Computed values

Task: estimate the r²SCAN result for Fe on Mo's site at the stacking fault on (110) in MoSi2 (I4/mmm) (with a shift of 1/4[1-11]).
Answer: local magnetic moment on Fe in the site adjacent to the fault plane 1.49 μ_B and local magnetic moment on Fe in the bulk-like region away from the fault 1.82 μ_B

Task: estimate the r²SCAN result for Fe on Sc's site at the superlattice intrinsic stacking fault on (111) in Al3Sc (Pm-3m) (with a shift of 1/3[-1-12]).
Answer: local magnetic moment on Fe in the site adjacent to the fault plane 2.63 μ_B and local magnetic moment on Fe in the bulk-like region away from the fault 2.70 μ_B

Q: What does r²SCAN give for Fe replacing Mo at the coherent twin interface with (112) twin plane in cubic Mo (Im-3m, #229)?
A: The local magnetic moment on Fe in the site adjacent to the fault plane is 2.88 μ_B and the local magnetic moment on Fe in the bulk-like region away from the fault is 2.89 μ_B.

Q: What does r²SCAN (VASP) give for Fe substituting for Ga at an extrinsic stacking fault (ESF) on (111) in cubic GaAs (F-43m, #216) (q = 0)?
A: The local magnetic moment on Fe in the site adjacent to the fault plane is 3.58 μ_B and the local magnetic moment on Fe in the bulk-like region away from the fault is 3.57 μ_B.

Task: estimate the r²SCAN (VASP) result for interstitial Fe at the intrinsic stacking fault on (111) in Ge (Fd-3m) (charge 0).
Answer: μ_Fe (lowest-energy fault site) 1.97 μ_B and local magnetic moment on Fe in the bulk-like region away from the fault 2.24 μ_B

Task: estimate the r²SCAN result for Al-site Fe at the (111) ISF in cubic AlAs (F-43m, #216) (q = 0).
Answer: local magnetic moment on Fe in the site adjacent to the fault plane 3.72 μ_B and local magnetic moment on Fe in the bulk-like region away from the fault 3.71 μ_B

Task: estimate the r²SCAN result for Fe substituting for Pt at the unstable stacking fault for 1/6[11-2] slip on (111) in cubic Pt (Fm-3m, #225) (remark: this method probably overstates the magnetism).
Answer: local magnetic moment on Fe in the site adjacent to the fault plane 3.52 μ_B and local magnetic moment on Fe in the bulk-like region away from the fault 3.51 μ_B

Q: What does PBEsol on r²SCAN geometries give for migration of the Fe interstitial in orthorhombic TiSi2 (Fddd, #70) (lattice parameters a < b < c)?
A: The magnetic moment of Fe at the transition state is 0.65 μ_B.

Q: What does r²SCAN give for Ga-site Fe at the (111) ISF in cubic GaSb (F-43m, #216) (q = 0)?
A: The local magnetic moment on Fe in the site adjacent to the fault plane is 3.58 μ_B and the local magnetic moment on Fe in the bulk-like region away from the fault is 3.58 μ_B.